DFT results

Within PBEsol ΔSCF on r2SCAN+rVV10 geometries, a surface Y atom (bonded to 5 O, and to O of the adsorbate; 0.8 Å below the adsorbate-free surface's top heavy atom; one of 2 alike) beside reacted EtOH (split into C2H5O (on Y) and H (on O)) on clean Y2O3(111) (bixbyite, space group Ia-3) (coverage 0.52 per nm²) (remark: its lab check passed, but had no case like this; its calibration, in a metal, may not carry over; other products may be lower; less sure for a transition metal in a compound) is found to have an EB(Y 3d5/2) (adsorbate-free surface E_vac = 0, calibrated to one experimental line) of 160.96 eV.